At the r2SCAN on HSE06 geometries level, a Ti dopant on a Ga site (Ti_{Ga}) in zinc blende GaP (charge 0, spin 1/2, about D2 symmetry, nucleus: P with 3 Ga at 2.35 to 2.37 Å and 1 Ti at 2.42 Å, 2.42 Å from the atom with the most spin, mean of 4 alike) (remark: the isotropic part lacks core polarization) shows an isotropic ³¹P hyperfine coupling a of -53.8 MHz and an axial ³¹P hyperfine coupling b (A∥ = a + 2b) of -3.47 MHz.